First-principles data

| Compound | System | Method | Remark | C_Q(¹⁷O) [MHz] |
|---|---|---|---|---|
| a-InGaZnO4 | O atom (bonded to 2 Ga and 1 Zn; 1.77 Å from the defect) at interstitial H (charge -1; as a hydroxyl; nearest metals Ga at 2.5 Å, Ga at 2.7 Å, In at 2.8 Å, Ga at 3.2 Å and Zn at 3.2 Å) | HSE06 on r2SCAN geometries | such values missed their lab check; a learned potential made the glass; it may ionize in a larger cell; metals trap two of the electrons, and in HSE06 such forms are almost never as stable as charge +1; includes a lasting rearrangement of the glass | 3.28 |